Calculated properties

compound, space group, case, method, result
CsCdTlCl6, P312, "(11-20) surface, 6.8 Å film", HSE06 hybrid DFT, mean distance to the nearest neighbour 2.568 Å; distance between the film's outermost nuclei 6.877 Å; shortest distance between two atoms 2.382 Å
NiCr2Te4, I41/amd, "point defect Mn_Cr, site fraction 1/8", DFT (PBEsol), lattice constant a 7.672 Å; lattice constant c 10.88 Å; mean distance from the doped site to its 6 nearest neighbours 2.667 Å; change in volume per atom -0.250 %